First-principles data

1. AlEt3 adsorbed on hydroxylated α-Al2O3(0001), with 15.3 bridging OH per nm², adsorbed without dissociation, 0.73/nm²: rev-vdW-DF2//r²SCAN+rVV10 (remark: not checked against measurements; counts from the monomer, though the vapour can be largely dimers) electronic adsorption energy ΔE_ads, exothermic negative -1.55 eV